Simulation summary

MeOH adsorbed on chlorinated α-Al2O3(0001), with 5.1 terminal Cl and 5.1 bridging OH per nm² (undissociated, 0.73 molecules/nm²) was studied in HSE06-D3//r2SCAN+rVV10 (remark: not checked against measurements), where its adsorbate binding energy E_b (more negative = stronger binding) equals -0.93 eV.
Within r2SCAN+rVV10, a gain peak (mostly the O-H stretch of weakly hydrogen-bonded OH bonded to two Hf) in the infrared difference spectrum (after less before, reacting groups only, field normal to the surface, 20 cm-1 line width) of the step O-H* + MoO2Cl2 → O-MoO2Cl* + HCl on hydroxylated m-HfO2(001) with 7.6 bridging OH/nm² (cell area 1.1 nm²) (remark: such values missed their lab check in r2SCAN+rVV10; the product may have lower forms) is found to have a vibrational frequency in the harmonic approximation of 3734 cm⁻¹.
The band of the W-C stretch of C bonded to three Mo, O and W (one mode per cell) at the reacting site after the step W(CO)6 → W(CO)5* + CO* on bare Mo(110) (1.1 nm² cell) was studied in DFT-PBEsol (remark: such values missed their lab check in r2SCAN+rVV10; the product may have lower forms), where its vibrational frequency in the harmonic approximation equals 389 cm⁻¹.
an As dangling bond on an As–As pair whose other back-bonds go to two Ga, near the Al2O3/As-terminated GaAs(001) interface (1.6 Å into the GaAs from interface 2, the lower As-terminated (001) face of GaAs against Al2O3, total charge 0, reaction: As-H → H in one of that atom's back bonds) was studied in DFT-HSE06 (remark: one path at one site in one model; the bonds that change differ from those named; the reactants have a lower arrangement; not checked against measurements), where its ΔE‡ (forward) equals 0.60 eV and its reaction energy, ΔE equals -0.62 eV.
C on S's site in 2H-MoS2 (P63/mmc) (2H polytype, at the measured lattice, charge -1, C3v symmetry) was studied in DFT-PBEsol, where its ⟨d(C–Mo)⟩ over 3 Mo neighbors of the defect C equals 2.033 Å.
Within DFT-r2SCAN, S_C associated with H near the interface of SiO2 on 4H-SiC(11-20) (2.2 Å on the 4H-SiC side of interface 1) (remark: one site in one model; one charge is only metastable; the same calculation in HSE06 missed its lab check) is found to have a thermodynamic transition level ε(+1/0) relative to the 4H-SiC valence band maximum of 2.66 eV.
Within r2SCAN+rVV10, the reaction C=C + HCl → C(Cl)-CH of one molecule with one C=C bond in a-C:H with 36 at.% H (modeled as C96H54) (at one 1.37 Å bond picked for a low product, with the attacked C bonded to 1 H and 2 C, and the double bond's other C to 3 C at angles of 108° and 127° to the bond) (remark: the glass is a bond-switching model; other bonds change too; the molecule is no longer intact at the start) is found to have a zero-point vibrational energy correction for the pre-reactive complex with respect to the separated molecule and glass of 0.13 eV.
Within PBE0-D3(BJ)//ωB97X-D3(BJ), gaseous Cu(nacnac)(C2H4) (name: (N,N'-dimethyl-2,4-pentanediiminato)(ethylene)copper) (remark: not checked against measurements) is found to have a vertical ionization energy of 6.51 eV and an AIE of 6.42 eV.